Calculated properties

Task: estimate the DFT-r2SCAN result for YIr2Al10 (space group Cmcm).
Answer: states at the Fermi level per eV per atom of its element (Y 4d) 0.68, states at the Fermi level per eV per atom of its element (Ir 5d) 0.23 and states at the Fermi level per eV per atom of its element (Al 3p) 0.18

Task: estimate the DFT-r2SCAN result for TiIrAl (space group P63/mmc, hexagonal).
Answer: states at the Fermi level per eV per atom of its element (Ti 3d) 0.69, states at the Fermi level per eV per atom of its element (Ir 5d) 0.35 and states at the Fermi level per eV per atom of its element (Al 3p) 0.20

Q: What does DFT-r2SCAN give for BaAu6Sn2 (space group P4/mmm)?
A: The states at the Fermi level per eV per atom of its element (Ba 5d) is 0.31, the states at the Fermi level per eV per atom of its element (Au 5d) is 0.071, the states at the Fermi level per eV per atom of its element (Sn 5s) is 0.074 and the states at the Fermi level per eV per atom of its element (Sn 5p) is 0.33.

Task: estimate the DFT-r2SCAN result for Sr2Au3InGa4 (space group P-4m2, tetragonal).
Answer: states at the Fermi level per eV per atom of its element (Sr 4d) 0.45, states at the Fermi level per eV per atom of its element (Au 5d) 0.10, states at the Fermi level per eV per atom of its element (In 5s) 0.033, states at the Fermi level per eV per atom of its element (In 5p) 0.24, states at the Fermi level per eV per atom of its element (Ga 4s) 0.052 and states at the Fermi level per eV per atom of its element (Ga 4p) 0.47

Task: estimate the DFT-r2SCAN result for VNiSb2 (space group Pnma).
Answer: states at the Fermi level per eV per atom of its element (V 3d) 0.83, states at the Fermi level per eV per atom of its element (Ni 3d) 0.34, states at the Fermi level per eV per atom of its element (Sb 5s) 0.031 and states at the Fermi level per eV per atom of its element (Sb 5p) 0.21

Task: estimate the r2SCAN+rVV10 result for Ba2Au2Bi3 (space group C2/m, monoclinic).
Answer: states at the Fermi level per eV per atom of its element (Ba 5d) 0.31, states at the Fermi level per eV per atom of its element (Au 5d) 0.060, states at the Fermi level per eV per atom of its element (Bi 6s) 0.021 and states at the Fermi level per eV per atom of its element (Bi 6p) 0.34

Task: estimate the DFT-r2SCAN result for CaNi3As2 (space group C2/m).
Answer: states at the Fermi level per eV per atom of its element (Ca 3d) 0.29, states at the Fermi level per eV per atom of its element (Ni 3d) 0.81, states at the Fermi level per eV per atom of its element (As 4s) 0.029 and states at the Fermi level per eV per atom of its element (As 4p) 0.41

Q: What does DFT-r2SCAN give for Zr2Cr2Si2C (space group C2/m)?
A: The states at the Fermi level per eV per atom of its element (Zr 4d) is 0.54, the states at the Fermi level per eV per atom of its element (Cr 3d) is 0.73, the states at the Fermi level per eV per atom of its element (Si 3p) is 0.11 and the states at the Fermi level per eV per atom of its element (C 2p) is 0.055.

Q: What does r2SCAN+rVV10 give for Rb2CdU2Se6 (space group C2/m)?
A: The states at the Fermi level per eV per atom of its element (Cd 4d) is 0.001, the states at the Fermi level per eV per atom of its element (U 6d) is 0.064, the states at the Fermi level per eV per atom of its element (U 5f) is 1.04 and the states at the Fermi level per eV per atom of its element (Se 4p) is 0.050.

Q: What does DFT-r2SCAN give for Ta2Ni9Ir (space group P-1, triclinic)?
A: The states at the Fermi level per eV per atom of its element (Ta 5d) is 0.47, the states at the Fermi level per eV per atom of its element (Ni 3d) is 0.76 and the states at the Fermi level per eV per atom of its element (Ir 5d) is 0.92.

Q: What does DFT-r2SCAN give for Ni14PtZn (space group Amm2, orthorhombic)?
A: The states at the Fermi level per eV per atom of its element (Ni 3d) is 1.07, the states at the Fermi level per eV per atom of its element (Pt 5d) is 0.40 and the states at the Fermi level per eV per atom of its element (Zn 3d) is 0.014.

Q: What does DFT-r2SCAN give for NiPt6Cu2 (space group Fmmm)?
A: The states at the Fermi level per eV per atom of its element (Ni 3d) is 0.84, the states at the Fermi level per eV per atom of its element (Pt 5d) is 0.87 and the states at the Fermi level per eV per atom of its element (Cu 3d) is 0.45.

Q: What does DFT-r2SCAN give for La2MnIr2 (space group Immm, orthorhombic)?
A: The states at the Fermi level per eV per atom of its element (La 5d) is 0.79, the states at the Fermi level per eV per atom of its element (La 4f) is 0.073, the states at the Fermi level per eV per atom of its element (Mn 3d) is 0.47 and the states at the Fermi level per eV per atom of its element (Ir 5d) is 0.26.

Task: estimate the DFT-r2SCAN result for Sr2LaMg2In2 (space group R-3m).
Answer: states at the Fermi level per eV per atom of its element (Sr 4d) 0.42, states at the Fermi level per eV per atom of its element (La 5d) 0.71, states at the Fermi level per eV per atom of its element (La 4f) 0.065, states at the Fermi level per eV per atom of its element (In 5s) 0.014 and states at the Fermi level per eV per atom of its element (In 5p) 0.33

Q: What does DFT-r2SCAN give for LaFe12B6 (space group R-3m, rhombohedral)?
A: The states at the Fermi level per eV per atom of its element (La 5d) is 0.55, the states at the Fermi level per eV per atom of its element (La 4f) is 0.054, the states at the Fermi level per eV per atom of its element (Fe 3d) is 0.73 and the states at the Fermi level per eV per atom of its element (B 2p) is 0.23.

Q: What does DFT-r2SCAN give for NaMg4Pd5 (space group P4/mmm, tetragonal)?
A: The states at the Fermi level per eV per atom of its element (Pd 4d) is 0.11.

Task: estimate the DFT-r2SCAN result for CaCu5Al7 (space group Imm2, orthorhombic).
Answer: states at the Fermi level per eV per atom of its element (Ca 3d) 0.33, states at the Fermi level per eV per atom of its element (Cu 3d) 0.072 and states at the Fermi level per eV per atom of its element (Al 3p) 0.23

Q: What does DFT-r2SCAN give for FeCu2Zn8 (space group C2/m, monoclinic)?
A: The states at the Fermi level per eV per atom of its element (Fe 3d) is 0.66, the states at the Fermi level per eV per atom of its element (Cu 3d) is 0.055 and the states at the Fermi level per eV per atom of its element (Zn 3d) is 0.006.

Task: estimate the DFT-r2SCAN result for Sr2Ag6Al3 (space group R-3c, rhombohedral).
Answer: states at the Fermi level per eV per atom of its element (Sr 4d) 0.46, states at the Fermi level per eV per atom of its element (Ag 4d) 0.035 and states at the Fermi level per eV per atom of its element (Al 3p) 0.46

Q: What does DFT-r2SCAN give for Zr2Cu2Ag (space group P4/mbm)?
A: The states at the Fermi level per eV per atom of its element (Zr 4d) is 1.56, the states at the Fermi level per eV per atom of its element (Cu 3d) is 0.16 and the states at the Fermi level per eV per atom of its element (Ag 4d) is 0.093.

Task: estimate the DFT-r2SCAN result for Cu2IrS4 (space group Imma).
Answer: states at the Fermi level per eV per atom of its element (Cu 3d) 0.49, states at the Fermi level per eV per atom of its element (Ir 5d) 0.85 and states at the Fermi level per eV per atom of its element (S 3p) 0.66

Q: What does DFT-r2SCAN give for CrZrSe3 (space group R-3, rhombohedral)?
A: The states at the Fermi level per eV per atom of its element (Cr 3d) is 0.46, the states at the Fermi level per eV per atom of its element (Zr 4d) is 0.41 and the states at the Fermi level per eV per atom of its element (Se 4p) is 0.10.

Task: estimate the DFT-r2SCAN result for La2IrSi (space group P21/m, monoclinic).
Answer: states at the Fermi level per eV per atom of its element (La 5d) 0.91, states at the Fermi level per eV per atom of its element (La 4f) 0.091, states at the Fermi level per eV per atom of its element (Ir 5d) 0.39 and states at the Fermi level per eV per atom of its element (Si 3p) 0.38

Q: What does DFT-r2SCAN give for MgZr2Mn (space group P4/mmm, tetragonal)?
A: The states at the Fermi level per eV per atom of its element (Zr 4d) is 0.82 and the states at the Fermi level per eV per atom of its element (Mn 3d) is 0.26.